DFT results

r²SCAN gives CuIrS4 (space group P21/c) a mean Bader effective charge Q_B of Cu of 0.63 e, a mean Bader effective charge Q_B of Ir of 0.58 e and a mean Bader effective charge Q_B of S of -0.30 e.
r²SCAN+rVV10 gives Cl5CuHgRb2 (space group Cmc21) a mean Bader effective charge Q_B of Rb of 0.86 e, a mean Bader effective charge Q_B of Cu of 0.64 e, a mean Bader effective charge Q_B of Hg of 0.92 e and a mean Bader effective charge Q_B of Cl of -0.66 e.
r²SCAN predicts that LaPd2Sn2 (space group P4/nmm) has a mean Bader effective charge Q_B of La of 1.60 e, a mean Bader effective charge Q_B of Pd of -0.93 e and a mean Bader effective charge Q_B of Sn of 0.12 e.
r²SCAN gives InIr6La12 (space group Im-3) a mean Bader effective charge Q_B of La of 1.08 e, a mean Bader effective charge Q_B of Ir of -1.75 e and a mean Bader effective charge Q_B of In of -1.82 e.
r²SCAN predicts that AsAuF6 (space group C2/c) has a mean Bader effective charge Q_B of Au of 0.75 e, a mean Bader effective charge Q_B of As of 3.24 e and a mean Bader effective charge Q_B of F of -0.67 e.
r²SCAN predicts that AsPb2Pd3 (space group Cmc21) has a mean Bader effective charge Q_B of Pd of -0.29 e, a mean Bader effective charge Q_B of Pb of 0.46 e and a mean Bader effective charge Q_B of As of -0.05 e.
r²SCAN gives ZrZn5 (space group P6/mmm) a mean Bader effective charge Q_B of Zr of 1.44 e and a mean Bader effective charge Q_B of Zn of -0.29 e.
r²SCAN+rVV10 predicts that C6H22BiCl6N3O (space group P-1) has a mean Bader effective charge Q_B of N of -1.12 e, a mean Bader effective charge Q_B of H of 0.27 e, a mean Bader effective charge Q_B of Bi of 1.74 e, a mean Bader effective charge Q_B of C of 0.19 e, a mean Bader effective charge Q_B of O of -1.22 e and a mean Bader effective charge Q_B of Cl of -0.69 e.